DFT results

Within r2SCAN with hybrid band edges, ZrO<sub>2</sub>/GaN (remark: a learned potential made the glass) is found to have a hole barrier of 1.148 eV. In experiments on the interface of GaN with ZrO2, the valence band offset is 1 eV (GaN's edge is the higher, film, ZrO2 by atomic layer deposition, XPS).

the junction between La<sub>x</sub>Y<sub>1−x</sub>ScO<sub>3</sub> (x = 0.5) and K<sub>x</sub>Ag<sub>1−x</sub>SbO<sub>3</sub> (x = 0.5) on a (001) La<sub>0.5</sub>Y<sub>0.5</sub>ScO<sub>3</sub> substrate was studied in a dielectric-dependent hybrid + SOC, where its hole barrier from the first layer into the second equals -0.673 eV, its calculated first layer's gap equals 6.313 eV and its calculated second layer's gap equals 1.005 eV.

Ti<sub>6</sub>O(0001) on a cubic CdSe(111)A substrate was studied in r2SCAN+rVV10 with HSE06 band edges (remark: this method failed a lab check: a barrier's change between two metals on one substrate), where its electron barrier equals -0.49 eV and its hole barrier equals 1.88 eV.

Immm Nb3B4(011) on R-3m CdCN2(01-12) was studied in r2SCAN+rVV10 with HSE06 band edges (remark: this method failed a lab check: a barrier's change between two metals on one substrate), where its electron barrier equals 1.60 eV and its hole barrier equals 2.00 eV.

Within HSE06 + SOC, the junction between Hg<sub>0.0625</sub>Cd<sub>0.0625</sub>Mg<sub>0.875</sub>S and ZnSe on a (001) ZnSe substrate is found to have an electron barrier from the first layer into the second of -0.068 eV, a hole barrier from the first layer into the second of -1.280 eV, a calculated first layer's gap of 3.671 eV and a calculated second layer's gap of 2.323 eV.

Within HSE06 + SOC, the junction between Si<sub>1−x</sub>Ge<sub>x</sub> (x = 0.84375) and Si<sub>0.46875</sub>Ge<sub>0.46875</sub>Sn<sub>0.0625</sub> on a (001) Si<sub>0.5</sub>Ge<sub>0.5</sub> substrate is found to have an electron barrier from the first layer into the second of -0.168 eV, a hole barrier from the first layer into the second of 0.190 eV, a calculated first layer's gap of 0.794 eV and a calculated second layer's gap of 0.817 eV.

a BaZnO<sub>2</sub>(01-12)/ZnGeAs<sub>2</sub>(101) junction was studied in r2SCAN+rVV10 with HSE06 band edges, where its valence offset (film less substrate) equals -3.11 eV and its conduction offset (film less substrate) equals -0.15 eV.

an IrGe contact on InAs(100) was studied in r2SCAN with HSE06 band edges (remark: this method failed a lab check: a barrier's change between two contacts on one III–V crystal; this method failed a lab check: a barrier's change between two nitrides or other such compounds on Si or Ge), where its electron barrier equals -0.30 eV and its hole barrier equals 0.54 eV.

Within r2SCAN+rVV10 with HSE06 band edges, a BiInO<sub>3</sub>(100)/Ge(110) junction is found to have a valence offset (film less substrate) of -2.45 eV.

Cmcm BaPd(010) on I41/a NbO2(101) was studied in r2SCAN+rVV10 (remark: this method failed a lab check: work of separation), where its work of separation equals 1.12 J/m².

Within r2SCAN with HSE06 band edges, an Y<sub>2</sub>Au contact on SiGe(100) (remark: this method failed its lab check) is found to have an electron barrier of 0.22 eV and a hole barrier of 0.81 eV.

Within r2SCAN meta-GGA, NiZn on 3C-SiC(001) is found to have an interface energy of 1.78 J/m².

Within r2SCAN with HSE06 band edges, a TiNi<sub>2</sub>Ga contact on InAlAs<sub>2</sub>(001) (remark: this method failed its lab check) is found to have an electron barrier of 0.39 eV and a hole barrier of 0.97 eV.

Ta<sub>2</sub>C(01-11) on an AlInAs<sub>2</sub>(100) [zincblende (110)] substrate was studied in r2SCAN+rVV10 with HSE06 band edges (remark: this method failed a lab check: a barrier's change between two metals on one substrate), where its electron barrier equals 0.34 eV and its hole barrier equals 1.06 eV.

Within r2SCAN with HSE06 band edges, a BePd contact on Ga<sub>2</sub>AsSb(001) (remark: this method failed its lab check) is found to have an electron barrier of 0.14 eV and a hole barrier of 0.28 eV.

Within r2SCAN+rVV10, SiO<sub>2</sub>(001) [P4<sub>1</sub>2<sub>1</sub>2] grown on Ta(100) (remark: an idealized interface; this method failed its lab check) is found to have an inverse interface capacitance with frozen ions of -1.7 m²/F and an added equivalent oxide thickness with frozen ions of -0.6 Å.

a Ni<sub>2</sub>In<sub>3</sub> contact on Ge(110) was studied in r2SCAN meta-GGA, where its interface energy equals 0.82 J/m².

Within r2SCAN meta-GGA, a NiB contact on AlN(0001) is found to have an interface energy of 1.93 J/m².

Within r2SCAN+rVV10, YF<sub>3</sub>(111) grown on Nb(110) (remark: an idealized interface; this method failed its lab check) is found to have an inverse interface capacitance with relaxed ions of -1.1 m²/F and an added equivalent oxide thickness with relaxed ions of -0.4 Å.

TiAl on H-terminated diamond(001) was studied in r2SCAN meta-GGA, where its interface energy equals 2.85 J/m².

Within r2SCAN+rVV10, hexagonal La(0001) grown on Sc<sub>2</sub>S<sub>3</sub>(001) (remark: this method failed a lab check: work of separation) is found to have a work of separation of 2.12 J/m².

a Pd<sub>2</sub>B contact on SiGe(110) was studied in r2SCAN meta-GGA, where its interface energy equals 0.18 J/m².

Within r2SCAN+rVV10 with HSE06 band edges, a Ga<sub>2</sub>AsP(001) [zincblende (100)]/SrBi<sub>2</sub>Ta<sub>2</sub>O<sub>9</sub>(100) junction is found to have a valence offset (film less substrate) of 2.32 eV and a conduction offset (film less substrate) of 0.35 eV.

a CuGaTe<sub>2</sub>(110)/GaSb(110) junction was studied in r2SCAN+rVV10, where its valence offset (film less substrate) equals -0.10 eV.